DFT-PBEsol predicts that the (100) surface plane of tetragonal calcium cobalt manganese germanide CaCoMnGe2 (#119) (3.9 Å thick film) has a surface energy of 1.45 J/m^2. PBEsol+SOC gives the (100) surface of CoNi2Cu (I4/mmm) (5.2 Å film) a surface energy of 2.51 J/m^2. DFT-PBEsol predicts that the (001) surface of TaPt2Pd (Pmmn) (14.5 Å film) has a surface energy of 2.09 J/m^2. DFT-r2SCAN predicts that the (010) surface of BaMgF4 (Cmc21) (7.3 Å film) has a surface energy of 0.36 J/m^2.